trigonal W2Ta2S3Te3Se2 (P3m1)
functional: MACE-MPA-0 (machine-learned potential)
remark: doubtful: it includes the strain energy of another functional's geometry
enthalpy of mixing ΔH_mix from the P3m1 end members W2Ta2S3Se5 and W2Ta2S3Te5: 9.599 meV atom⁻¹